DFT-r2SCAN run on CaLa2HfO6 in No. 14 finished: elastic tensor component C44 = 77.6 GPa, elastic tensor component C55 = 67.9 GPa, elastic tensor component C66 = 68.7 GPa, elastic tensor component C15 = -1.3 GPa, elastic tensor component C25 = -11.2 GPa, elastic tensor component C35 = 12.1 GPa
DFT-r2SCAN run on KTbMo2O8 in Pbcn finished: elastic tensor component C44 = 17.7 GPa, elastic tensor component C55 = 27.2 GPa, elastic tensor component C66 = 12.1 GPa
DFT-r2SCAN run on Sr2CaSn5 in No. 63 finished: elastic tensor component C11 = 62.4 GPa, elastic tensor component C12 = 24.6 GPa, elastic tensor component C13 = 21.3 GPa, elastic tensor component C22 = 61.3 GPa, elastic tensor component C23 = 21.3 GPa, elastic tensor component C33 = 76.3 GPa
DFT-r2SCAN run on Sc6SnGe2Te3 in No. 12 finished: elastic tensor component C46 = -7.6 GPa
DFT-r2SCAN run on KAu3Sn3 in No. 59 finished: elastic tensor component C44 = 20.5 GPa, elastic tensor component C55 = 18.1 GPa, elastic tensor component C66 = 30.8 GPa
DFT-r2SCAN run on lithium zinc nitride (LiZnN) in No. 216 finished: elastic tensor component C11 = 298 GPa, elastic tensor component C12 = 43.8 GPa, elastic tensor component C44 = 78.2 GPa
r2SCAN+rVV10 run on Se2S in No. 5 finished: elastic tensor component C11 = 22.1 GPa, elastic tensor component C12 = 6.8 GPa, elastic tensor component C13 = 18.7 GPa, elastic tensor component C22 = 19.0 GPa, elastic tensor component C23 = 18.1 GPa, elastic tensor component C33 = 96.4 GPa
DFT-r2SCAN run on AgSn2Se3 in No. 71 finished: elastic tensor component C44 = 17.7 GPa, elastic tensor component C55 = 26.8 GPa, elastic tensor component C66 = 20.0 GPa